| Crystal | Space group | System | Method | Remark | Result |
|---|---|---|---|---|---|
| ZnSiN2 | P3m1 | ε = +1.6% along [1-100], all other strain components zero | GGA-PBEsol | - | average nearest-neighbor distance 1.785 Å; minimum first-shell distance around Zn 1.943 Å; longest Zn bond length in the first coordination shell 2.096 Å |
| PdTaNbS6 | - | 2D sheet, +1% equibiaxial in-plane strain | GGA-PBEsol | - | average nearest-neighbor distance 2.398 Å; thickness t measured between outermost atomic centres 3.621 Å; minimum first-shell distance around Pd 2.329 Å; longest Pd bond length in the first coordination shell 2.343 Å |
| TiSn2S3Se3 | P3m1 | ε_[1-100] = -2.4%, uniaxial | PBE+D3(BJ) | doubtful: the cells may differ in a second way, such as a distortion that only some of them made, so their differences needn't come from the stated change | average nearest-neighbor distance 2.551 Å; minimum first-shell distance around Ti 2.432 Å; longest Ti bond length in the first coordination shell 2.638 Å |
| Li2ZrMoO6 | R3 | sheared by +1.5% between the [11-20] and [0001] axes | GGA-PBE | - | average nearest-neighbor distance 1.942 Å; minimum first-shell distance around Li 2.004 Å; longest Li bond length in the first coordination shell 2.190 Å |
| RuCoNi | C2/m | ε = +3% along [010], all other strain components zero | r²SCAN | - | average nearest-neighbor distance 2.479 Å; minimum first-shell distance around Ru 2.563 Å; longest Ru bond length in the first coordination shell 2.710 Å |
| Ba3SrO2I4 | Cm | ε = -3.6% along [010], all other strain components zero | GGA-PBE | - | average nearest-neighbor distance 2.878 Å; minimum first-shell distance around O 2.374 Å; longest O bond length in the first coordination shell 2.534 Å |
| WSnSe4 | P-6m2 | at the lattice parameters of WSnS4 | rev-vdW-DF2 | - | average nearest-neighbor distance 2.613 Å; average of the 3 shortest interatomic distances from the Se site 2.613 Å |
| TiSnSe4 | - | sheet, +1% biaxial strain in its plane | GGA-PBE | - | average nearest-neighbor distance 2.623 Å; thickness t measured between outermost atomic centres 3.123 Å; minimum first-shell distance around Sn 2.724 Å; longest Sn bond length in the first coordination shell 2.784 Å |
| Sb6SeTe8 | Cm | sheared by +3.6% between the [010] and [001] axes | PBE+D3(BJ) | - | average nearest-neighbor distance 2.971 Å; minimum first-shell distance around Se 2.798 Å; longest Se bond length in the first coordination shell 2.858 Å |
| C15 ZrMo2 | Fd-3m | +1.6% uniaxial strain along [110], other dimensions held | r²SCAN | - | average nearest-neighbor distance 2.844 Å; minimum first-shell distance around Zr 3.148 Å; longest Zr bond length in the first coordination shell 3.322 Å |
| Mn4InAlB4 | Cmmm | sheared by +1.5% between the [001] and [100] axes | GGA-PBEsol | - | average nearest-neighbor distance 2.016 Å; minimum first-shell distance around B 1.714 Å; longest B bond length in the first coordination shell 1.763 Å |
| Zn2SiO4 phase II | - | sheared by +2.25% between the [110] and [001] axes | GGA-PBE | - | average nearest-neighbor distance 1.749 Å; minimum first-shell distance around Zn 1.984 Å; longest Zn bond length in the first coordination shell 2.007 Å |
| GaAl2N3 | P3m1 | +1% biaxial strain in the (0001) plane, other dimensions held | GGA-PBE | - | average nearest-neighbor distance 1.928 Å; minimum first-shell distance around N 1.917 Å; longest N bond length in the first coordination shell 1.999 Å |
| NiAs-type CrTe | P63/mmc | sheared by +3.6% between the [1-100] and [0001] axes | GGA-PBE | - | average nearest-neighbor distance 2.807 Å; minimum first-shell distance around Te 2.802 Å; longest Te bond length in the first coordination shell 2.896 Å |
| Cu2SiO4 | I41/amd | (001) biaxial strain, ε∥ = +2.4%, ε⊥ = 0 | GGA-PBE | - | average nearest-neighbor distance 1.765 Å; minimum first-shell distance around O 1.675 Å; longest O bond length in the first coordination shell 1.675 Å |
| LaLuO3 | P3m1 | at the lattice parameters of LaScO3 | GGA-PBE | - | average nearest-neighbor distance 2.265 Å; average of the 4 shortest interatomic distances from the Lu site 2.167 Å |